Calculated properties

Crystal & Space group & Method & Bulk modulus B [GPa] \\
\hline
CrV₂O₆ & P-1, triclinic & r2SCAN+U & 82 \\
gamma-CuTi-type ZrAg & - & r2SCAN meta-GGA & 100 \\
Sc₄BS₃ & Cmmm, orthorhombic & r2SCAN meta-GGA & 104 \\
Ti₂CoIr & P4/mmm, tetragonal & r2SCAN meta-GGA & 204 \\
MnSbSe₂Br & Pnma, orthorhombic & r2SCAN+rVV10 & 38 \\
KFeHBP₂O₉ & P-1, triclinic & r2SCAN+U & 68 \\
BaSr₂CaAu & P4/mmm, tetragonal & r2SCAN meta-GGA & 20 \\
Nb₄WMo & Cmmm, orthorhombic & r2SCAN meta-GGA & 207 \\
Mg₂InSi & P2₁/m, monoclinic & r2SCAN meta-GGA & 52 \\
SmCdTl & P63/mmc & r2SCAN meta-GGA & 62 \\
Ti2Ta3B6 & Cmmm & r2SCAN meta-GGA & 276 \\
Ag3In2(PO4)3 & C2/c & r2SCAN meta-GGA & 99 \\